Calculated properties

Calculations on monoclinic Tl$_3$ThNp$_2$Te$_6$ (C2/m, no. 12) with r²SCAN+rVV10 yield a shortest Th–Te distance of 3.15 angstrom, a shortest Np–Te distance of 3.17 angstrom and a shortest Tl–Te distance of 3.42 angstrom.

Calculations on antiferroelectric orthorhombic PbHfO$_3$ with DFT (r2SCAN) yield a shortest Hf–O distance of 2.03 angstrom and a shortest Pb–O distance of 2.44 angstrom.

Calculations on orthorhombic Mg$_3$Au$_2$Zn$_3$ (Cmcm, no. 63) with DFT (r2SCAN) yield a shortest Au–Zn distance of 2.62 angstrom, a shortest Mg–Zn distance of 2.74 angstrom and a shortest Mg–Au distance of 2.79 angstrom.

With DFT (r2SCAN), we obtain for trigonal ordered Rb₀.₅K₁.₅SeO₃ (#147) a shortest Se–O distance of 1.70 angstrom, a shortest K–O distance of 2.67 angstrom and a shortest Rb–O distance of 2.93 angstrom.

With r²SCAN+U, we obtain for monoclinic Rb$_2$Ca$_2$NpO$_6$ (C2/m, no. 12) a shortest Np–O distance of 2.07 angstrom, a shortest Ca–O distance of 2.35 angstrom and a shortest Rb–O distance of 2.89 angstrom.

With DFT (r2SCAN), we obtain for monoclinic Ag$_7$Te$_2$Se$_2$ (Cm, no. 8) a shortest Ag–Se distance of 2.61 angstrom and a shortest Ag–Te distance of 2.76 angstrom.

Calculations on tetragonal CoRuRh$_2$ (P4/mmm, no. 123) with DFT (r2SCAN) yield a shortest Co–Rh distance of 2.61 angstrom and a shortest Ru–Rh distance of 2.67 angstrom.

With DFT (r2SCAN), we obtain for orthorhombic YAg$_3$Al$_2$ (Cmcm, no. 63) a shortest Ag–Al distance of 2.57 angstrom and a shortest Y–Ag distance of 3.07 angstrom.

Calculations on SmRu2P2 (I4/mmm) with DFT (r2SCAN) yield a shortest Ru–P distance of 2.34 angstrom and a shortest Sm–P distance of 3.13 angstrom.

With DFT (r2SCAN), we obtain for hexagonal Hf$_3$Ni$_2$IrGa$_3$ (P-62m, no. 189) a shortest Ni–Ga distance of 2.54 angstrom, a shortest Ir–Ga distance of 2.57 angstrom and a shortest Hf–Ni distance of 2.72 angstrom.

Calculations on BeAl2Se4 (I-4) with DFT (r2SCAN) yield a shortest Be–Se distance of 2.27 angstrom and a shortest Al–Se distance of 2.40 angstrom.

Calculations on monoclinic Pd$_3$Pt$_2$In$_2$ (C2/m, no. 12) with DFT (r2SCAN) yield a shortest Pd–In distance of 2.74 angstrom, a nearest-neighbour Pt–Pt distance of 2.80 angstrom and a nearest-neighbour Pd–Pd distance of 2.82 angstrom.

Calculations on ZnGaAl3 (P21/m) with DFT (r2SCAN) yield a shortest Zn–Al distance of 2.64 angstrom, a nearest-neighbour Al–Al distance of 2.76 angstrom and a shortest Zn–Ga distance of 2.77 angstrom.

With DFT (r2SCAN), we obtain for monoclinic Ac$_3$Cu$_2$RhO$_9$ (C2/m, no. 12) a shortest Cu–O distance of 1.95 angstrom, a shortest Rh–O distance of 1.96 angstrom and a shortest Ac–O distance of 2.66 angstrom.

With r²SCAN+rVV10, we obtain for monoclinic C$_8$H$_{11}$N$_9$O$_5$ (P2$_1$/m, no. 11) a nearest-neighbour N–N distance of 1.32 angstrom and a nearest-neighbour C–C distance of 1.39 angstrom.

With r²SCAN+rVV10, we obtain for monoclinic LiScI$_4$ (C2/m, no. 12) a shortest Sc–I distance of 2.83 angstrom and a shortest Li–I distance of 2.93 angstrom.